DFT results

| Crystal | System | Functional | Remark | Result |
|---|---|---|---|---|
| amorphous In-Ga-Zn oxide (In:Ga:Zn = 1:1:4) | O atom (neighbours Zn at 1.95 Å (which has 3 O), Zn at 1.95 Å (4 O), Zn at 1.96 Å (4 O), Zn at 2.18 Å (5 O); 3.51 Å from the defect) at an O vacancy (charge +1; the missing O was bonded to 4 Zn; nearest metals Zn at 2.0 Å, Zn at 2.1 Å, Zn at 2.2 Å, Zn at 3.2 Å and Zn at 3.3 Å) | LAK on r2SCAN geometries | not checked against measurements; a learned potential made the glass; this form is never the stable one in HSE06 | isotropic ¹⁷O hyperfine coupling -39.8 MHz; principal ¹⁷O hyperfine value (smallest in size) -31.7 MHz; principal ¹⁷O hyperfine value (middle in size) -32.0 MHz; principal ¹⁷O hyperfine value (largest in size) -55.8 MHz |
| Ga vacancy near the interface of Al2O3 on GaN(0001) | 3.4 Å into the GaN from interface 1, the Ga face, (0001), of GaN against Al2O3, at a site bonded to 4 N, Fermi level at the VBM of GaN, against α-Ga | HISS | one site in one model; the defect moves or rebonds away from this site; includes a wider rearrangement of the stack; a hybrid's energy for a metal is a doubtful reference; not checked against measurements | formation energy (charge +1) 6.56 eV |
| amorphous In-Ga-Zn-O (In:Ga:Zn = 1:1:2) | Zn atom (bonded to 4 O; 1.94 Å from the defect) at an O vacancy (charge +2; the missing O was bonded to 2 Ga and 1 Zn; nearest metals Ga at 1.7 Å, Zn at 1.9 Å, Ga at 1.9 Å, Zn at 3.3 Å and In at 3.3 Å) | LAK on r2SCAN geometries | such values missed their lab check; a learned potential made the glass; the structure isn't a minimum in HSE06; includes a lasting rearrangement of the glass | quadrupole coupling C_Q of ⁶⁷Zn -15.8 MHz |
| hydrolysis of the Si–N bond in the silicon nitride cluster model Si(NH₂)₂F-NHSiH₃ by water in aqueous solution | 2 further explicit waters, in pure water, associative path | ωB97M-V/SMD//B3LYP-D4 | this method missed its lab check | Gibbs energy of the reactant complex relative to the separated reactants (25 °C) 18.2 kJ/mol; Gibbs energy of the first transition state relative to the separated reactants (Si-O forms, 25 °C) 40.2 kJ/mol; Gibbs energy of the first intermediate relative to the separated reactants (adduct, 25 °C) 39.2 kJ/mol; Gibbs energy of the second transition state relative to the separated reactants (3 H transfers, 25 °C) 67.5 kJ/mol; Gibbs energy of the second intermediate relative to the separated reactants (adduct, 25 °C) -26.7 kJ/mol; Gibbs energy of the third intermediate relative to the separated reactants (adduct, 25 °C) 34.3 kJ/mol |
| a-Al₂O₃ with a surface OH coverage of 7.2 per nm² | reaction Mo(CO)6 → Mo(CO)5* + CO at a full inhibitor layer of iodoethane (bound by EtI + H* → C2H5* + HI; 4.5 per nm²), less one molecule per cell,, 1.11 nm² cell | ωB97M-V//r2SCAN+rVV10 | not checked against measurements; an unconfirmed saddle; one patch of a glass that a learned potential made; the slab has a lower form | transition-state energy (relative to the separated reactants) 0.66 eV; activation barrier (from the adsorbed state) 1.31 eV |
| the reaction Ta(CH3)2Cl2* → Ta(CH3)2Cl* + Cl* on N-terminated ε-TaN(10-11) | - | RPBE//rev-vdW-DF2 | the top lies below the separated reactants or products | activation barrier from the adsorbed reactant -0.09 eV |
| wurtzite AlN:Y with 25% cation substitution and Y columns running along the c axis | stress-free, Al36Y12N48 cell, uniform polarization reversal through the layered hexagonal structure | r2SCAN | not checked against measurements | switching barrier 316.9 meV per formula unit; energy of the reversed state relative to the start, with the dopants left in place 0.0 meV per formula unit |
| Cl-covered Si(001)-2×1, with one P atom just under the site | reaction H(g) + Cl* → HCl(g) (abstraction by a radical) at a surface Si atom, 2.36 nm² cell | transition-state theory on HSE06-D3(BJ)//r2SCAN+rVV10 | r2SCAN+rVV10 missed its lab check on barriers; its electronic state is in doubt | log10 of the rate of crossing the barrier in s⁻¹ (from the gas at 1 Torr, per free site, 400 °C) 3.3; log10 of the rate of crossing the barrier in s⁻¹ (from the gas at 1 Torr, per free site, 600 °C) 3.9; log10 of the rate of crossing the barrier in s⁻¹ (from the gas at 1 Torr, per free site, 800 °C) 4.4; log10 of the rate of crossing the barrier in s⁻¹ (from the gas at 1 Torr, per free site, 1000 °C) 4.6 |
| P substituting for W at the coincidence interface of tetragonal WSi2(110) with Si-terminated 3C-SiC(111) | one solute atom per 0.71 nm², matched at 4:9 surface cells, rotated by 0.2°, SiC strained by -1.7% and -2.5% | r2SCAN | this method missed its lab check; an idealized interface, with no sites tried inside the SiC | Rice-Wang change in the work of separation per solute atom (negative if embrittling) (solute on the WSi2 fracture surface) -1.45 eV; change in the work of separation per area (solute on the WSi2 fracture surface) -0.33 J/m² |
| bare Ru(0001) slab | reaction Ru(C6H6)(chd) → Ru(chd)* + C6H6* (Ru(C6H6)(chd) = (benzene)(1,3-cyclohexadiene)ruthenium) at a full inhibitor layer of butanethiol (bound by BuSH → C4H9S* + ½ H2; 5.7 per nm²), less one molecule per cell,, 1.57 nm² cell, gas at 10 Pa | transition-state theory on optB88-vdW//r2SCAN+rVV10 | not checked against measurements; a structure isn't fully relaxed; an upper limit; from a constrained structure, not a true saddle; the true top may be higher; with estimated vibrations | log10 of the rate constant of the reaction from the adsorbed state in s⁻¹ (250 °C) -6.0 |
| interstitial molecular O₂ in amorphous gallium zinc oxide (Ga:Zn = 2:1) | charge -1, as a superoxide ion, with O bonded to no metal, and O bonded to Zn at 2.02 Å, Zn at 2.10 Å | r2SCAN | a learned potential made the glass | O-O bond length 1.326 Å; highest harmonic wavenumber of the defect's atoms, with the host held 1179 cm-1; mean Bader charge of that O -0.41 e |
| hexagonal lanthanum oxide | O-H pair (Oᵢ–Hᵢ), in its lowest form at each charge | HSE06 | not checked against measurements | change in formation energy at a hydrostatic volume change of -1.5% (charge -1, Fermi level at the valence band top) 281 meV; change in formation energy at a hydrostatic volume change of +1.5% (charge -1, Fermi level at the valence band top) -273 meV; change in formation energy at -2% biaxial strain in the (001) plane (charge -1, Fermi level at the valence band top) 174 meV; change in formation energy at +2% biaxial strain in the (001) plane (charge -1, Fermi level at the valence band top) -320 meV; change in formation energy at -1% strain under uniaxial stress along [100] in the most favourable orientation (charge -1, Fermi level at the valence band top) -66 meV; change in formation energy at +1% strain under uniaxial stress along [100] in the most favourable orientation (charge -1, Fermi level at the valence band top) -66 meV |
| otherwise H-terminated Si(110) | band of the antisymmetric deformation of GeH3 bonded to Ge (2 modes per cell) at the reacting site before the step GeH3* → GeH* + H2(g) (at two bonded surface atoms (Ge-GeH3 and Ge-H)), 1.3 nm² cell | r2SCAN+rVV10 | - | harmonic wavenumber of the band's lowest mode 875 cm-1; harmonic wavenumber of the band's highest mode 880 cm-1 |
| SiCl₂ on α-cristobalite SiO₂(101) with 4.9 single silanols per nm² | coverage 0.61 per nm², intact | r2SCAN+rVV10 | at best metastable, as a reacted form is lower in r2SCAN+rVV10 | net Bader charge on the adsorbate 0.04 e; vacuum level shift on adsorption 0.35 eV |
| Si–Si bond-breaking reaction of NH₄⁺/F⁻ with Si(SiH₃)F₂-SiH₃, a cluster model for silicon, in water | 3 further explicit waters, etchant at 1 mol/L, its parts already together, associative path | ωB97M-V/SMD//B3LYP-D4 | this method missed its lab check | gas-phase electronic part of the Gibbs energy barrier at 25 °C 160.5 kJ/mol; continuum solvation part of the Gibbs energy barrier at 25 °C -95.1 kJ/mol; zero-point part of the Gibbs energy barrier at 25 °C -4.2 kJ/mol; thermal enthalpy part of the Gibbs energy barrier at 25 °C -0.6 kJ/mol; entropic (-TΔS) part of the Gibbs energy barrier at 25 °C 0.9 kJ/mol |
| rutile-structured TiO₂ with Al-for-Ti and Cl-for-O substitutions (1 and 1, respectively, per 8-f.u. supercell) | lowest arrangement found, stress-free, space group Cm | HSE06 on r2SCAN+rVV10 geometries | not checked against measurements | calculated band gap 3.65 eV |
| a bilayer of WSSe (Se-W-S from the bottom) on MoSSe (S-Mo-Se from the bottom) in AbA CaC stacking | sites lettered from the bottom, anions in capitals, strained to a common lattice | r2SCAN+rVV10 | not checked against measurements | energy relative to AbA BcB stacking -0.83 meV per unit cell; interlayer spacing between the facing atomic planes 3.321 Å; electrostatic potential step (vacuum above minus below) 91.0 mV; interlayer shear mode of rigid layers 15.9 cm-1; interlayer breathing mode of rigid layers 28.5 cm-1; electron transfer from the lower layer to the upper -1.94 ×10¹² cm⁻² |
| gas-phase reaction PH2(tBu) + NH3 → PH(tBu)(NH2) + H2 | - | ωB97M-V//PBE0-D3(BJ) | not checked against measurements; the barrier from the reactants' complex may be much higher | activation enthalpy at 298 K (one step, from separated reactants) 247.1 kJ/mol; Gibbs energy of activation at 298 K and 1 bar (one step, from separated reactants) 293 kJ/mol; Gibbs energy of activation at 500 K and 1 bar (one step, from separated reactants) 326 kJ/mol; Gibbs energy of activation at 700 K and 1 bar (one step, from separated reactants) 358 kJ/mol |
| amorphous In-Ga-Zn-O (In:Ga:Zn = 4:1:1) | In atom (bonded to 5 O; 3.48 Å from the defect) at an O vacancy (charge +2; the missing O was bonded to 3 In and 1 Ga; nearest metals Ga at 2.1 Å, In at 2.5 Å, In at 2.5 Å, In at 2.6 Å and Zn at 2.8 Å) | LAK on r2SCAN geometries | such values missed their lab check, which had only other elements; a learned potential made the glass; the sign means little, as η is near 1 | quadrupole coupling C_Q of ¹¹⁵In -191 MHz |
| bare TiN(100) | C atom (in C5H9O2; bonded to 2 O and C) of reacted tBuCOOH (split into C5H9O2 (on Ti) and H (on Ti)), coverage 0.86 per nm² | RPBE ΔSCF on r2SCAN+rVV10 geometries | its lab check passed, but had no case like this; other products may be lower | core-level C 1s binding energy (from the Fermi level, calibrated to one measured line) 287.24 eV |
| gas-phase dissociative electron attachment e⁻ + Hf(MeCp)(NMe2) → Hf(MeCp)⁻ + NMe2 | - | r2SCAN-D4//ωB97X-D3(BJ) | not checked against measurements; a ground state's spin is unsure | thermochemical threshold energy at 0 K 3.23 eV |
| tetragonal (P42/nmc) ZrO2 with Sc on 6.25% of the cation sites and compensating vacancies on 1.56% of the O sites | clamped to the polar phase's (001) plane at -2% biaxial strain, in its own lowest orientation, one quasi-random Zr30Sc2O63 cell | HSE06 on r2SCAN+rVV10 geometries | the same calculation in r2SCAN+rVV10 missed its lab check | energy relative to the polar Pca21 film 5.5 meV per formula unit |
| bare Mo(110) slab | reaction HfCl4 → HfCl3* + Cl* at a full inhibitor layer of butylphosphonic acid (bound by BuPO3H2 → PC4H10O3* + ½ H2; 5.9 per nm²), 1.54 nm² cell, gas at 10 Pa | transition-state theory on optB88-vdW//r2SCAN+rVV10 | not checked against measurements; a higher saddle may lie on the way; a product has no bond to the surface, and might desorb; an inhibitor lifts off the surface, over an unknown barrier; from a constrained structure, not a true saddle; includes a rearrangement of the surface; the inhibitors move aside, over an unknown barrier; the top may be a constrained point on the way into the layer; with estimated vibrations | log10 of the reverse rate constant in s⁻¹ (250 °C) -0.4 |
| cyclo[CH(SiI₃)CHCHCHCH]/δ-Ni₂Si(100), Ni-terminated (axes b < a < c) | - | r2SCAN+rVV10//rev-vdW-DF2 | the same calculation in rev-vdW-DF2 missed its lab check | adsorption energy (negative if bound) -2.97 eV; formation energy (against HI(g), SiH4(g), CH4(g) and H2(g)) 1.53 eV |